[r²SCAN+U] Fe2ZrO5 (Cmcm): formation energy per atom = -2.4 eV atom⁻¹